DFT results

Task: estimate the r²SCAN+rVV10 result for a 4-layer stack of InSe in AbbA BccB CaaC AbbA stacking (sites lettered from the bottom, anions in capitals, doped by two symmetric gates, carriers at 300 K, atoms held fixed) (remark: not checked against measurements; rough if the carriers fill a light pocket).
Answer: EF − E_VBM at a hole doping of 3×10¹³ cm⁻² 1 meV, EF − E_VBM at a hole doping of 1×10¹³ cm⁻² 42 meV, EF − E_VBM at a hole doping of 0.3×10¹³ cm⁻² 77 meV, Fermi level relative to the conduction band minimum at an electron density of 0.3×10¹³ cm⁻² 56 meV, Fermi level relative to the conduction band minimum at an electron density of 1×10¹³ cm⁻² 132 meV and Fermi level relative to the conduction band minimum at an electron density of 3×10¹³ cm⁻² 339 meV

Task: estimate the DFT-r2SCAN result for an O atom (bonded to 1 In, 1 Ga and 1 Zn; to 2 In, 1 Ga and 1 Zn without the defect; 2.99 Å from the defect) at interstitial H (charge -1; as a hydroxyl; nearest metals Ga at 2.3 Å, Ga at 2.5 Å, Zn at 2.8 Å, In at 2.9 Å and In at 3.0 Å) in amorphous InGaZnO4 (remark: such values missed their lab check; a learned potential made the glass; it may ionize in a larger cell; metals trap two of the electrons, and in HSE06 such forms are almost never as stable as charge +1; includes a lasting rearrangement of the glass).
Answer: ¹⁷O quadrupolar coupling constant C_Q 4.82 MHz and asymmetry parameter η of the electric field gradient tensor 0.27

Task: estimate the scalar-relativistic r²SCAN result for a neutral Be atom interacting with a neutral Cd atom in vacuum (lowest electronic state found, positive when Cd carries the partial positive charge).
Answer: dipole moment at R = 1.5 Å 0.87 D, dipole moment at R = 1.6 Å 0.92 D, dipole moment at R = 1.8 Å 1.00 D, dipole moment at R = 2 Å 0.47 D, dipole moment at R = 2.2 Å 0.44 D and dipole moment at R = 2.4 Å 0.45 D

Task: estimate the DFT-PBEsol result for the band of the bend of CH bonded to three C (mixed with the motion of the slab's own bonds; 32 modes per cell) on H-terminated diamond(111) (one H per surface C atom) (A_cell = 0.9 nm²) (remark: not checked against measurements; rough, from few k-points).
Answer: infrared intensity per cell, sum of the two in-plane polarizations 10 km/mol